{"formula": "SnO₂ (P42/mnm) with a substitutional iodine concentration of 1.7×10²¹ cm⁻³ (3.12% of the oxygen positions)", "case": "periodic array of neutral dopants, at the undoped r2SCAN lattice, site symmetry m, no spin-orbit coupling", "xc": "HSE06 on r2SCAN geometries", "remark": "not checked against measurements; the host is distorted throughout the cell; another form is close in energy, and other methods may prefer it; the Fermi level is uncertain", "EF − EC [eV]": 1.589}
{"formula": "Sb-doped Si₃Ge (P-4m2, 1.56% of Ge sites substituted, 1.9×10²⁰ cm⁻³)", "case": "ordered alloy, periodic array of neutral dopants, at the undoped r2SCAN lattice, no spin-orbit coupling", "xc": "r2SCAN meta-GGA", "remark": "not checked against measurements; the sampled k-points may miss some valleys", "penetration of the Fermi level into the conduction band of the impurity-free host with as many electrons in a uniform positive background [eV]": 0.225}
{"formula": "Sb-doped Zn₂SnO₄ (P₄₁₂₂) with 6.25% of the Sn sites substituted (7.7×10²⁰ cm⁻³)", "case": "periodic array of neutral dopants, at the undoped r2SCAN lattice, no spin-orbit coupling", "xc": "r2SCAN meta-GGA", "remark": "not checked against measurements", "EF − EC [eV]": 0.957}
{"formula": "GaP (F-43m) with Sn on 3.12% of the Ga sites (7.7×10²⁰ cm⁻³)", "case": "periodic array of neutral dopants, at the undoped r2SCAN lattice, no spin-orbit coupling", "xc": "LAK on r2SCAN geometries", "remark": "not checked against measurements; the sampled k-points may miss some valleys", "EF − EC [eV]": 0.203}